First-principles data

[harmonic transition-state theory on rev-vdW-DF2] reaction Ru(C2H5)Cp(CO)2* → RuCp(CO)2* + C2H5* on Ru(0001) precovered with 5.0 C2H5 per nm², cell cross-section 1.59 nm^2 (remark: this method missed its lab check on clean surfaces' barriers; the layer rearranges into a higher form than its reference, and a lower one may exist; the search may have missed a lower arrangement of the layer; any barrier to entering the layer is left out; may be too fast, as any rise to the separated fragments isn't counted): log10 of the reactive sticking probability at 300 °C, assuming no blocking by the layer = -3.9